Computed values

According to DFT-r2SCAN, Cu5ZnGa2 (P4/mmm) has a product of resistivity and electron mean free path along the least favourable axis of 8.98 ×10⁻¹⁶ Ω m².
According to r²SCAN+rVV10, TiTeSe4 (#10) has an elastic stiffness constant C46 of -6.3 GPa.
At the r²SCAN+U level, NiMn2Fe3(PO4)6 (#1) shows an elastic stiffness constant C44 of 52.0 GPa, an elastic stiffness constant C55 of 44.2 GPa, an elastic stiffness constant C66 of 55.0 GPa, an elastic stiffness constant C14 of -11.1 GPa, an elastic stiffness constant C15 of -3.2 GPa and an elastic stiffness constant C16 of 11.4 GPa.
At the DFT-r2SCAN level, MoPdPt4 (#12) shows an EFG tensor eigenvalue V_zz for Mo of 4.38 ×10²¹ V/m², an electric field gradient asymmetry η at the molybdenum nucleus of 0.48, an unsigned quadrupole coupling constant (QCC) of Mo of 2.33 MHz, a max. NQR freq. (Mo) of 0.672 MHz, an EFG tensor eigenvalue V_zz for Pd of 6.07 ×10²¹ V/m² and an electric field gradient asymmetry η at the palladium nucleus of 0.16.
At the r²SCAN+U level, Nd4Ni3O8 (#139) shows a total magnetization excluding 4f moments of 0.00 μB per formula unit.
At the r²SCAN+rVV10 level, C13H20O6S (#2) shows a ΔH_f of -0.4 eV atom⁻¹.
At the DFT-r2SCAN level, SrAu6Si2 (#123) shows an average Bader volume of Sr of 17.2 Å³, an average Bader volume of Au of 20.5 Å³ and an average Bader volume of Si of 15.1 Å³.
At the DFT-r2SCAN level, BaPtGe3 (#107) shows an average Bader charge of Ba of 1.27 e, an average Bader charge of Pt of -1.09 e and an average Bader charge of Ge of -0.06 e.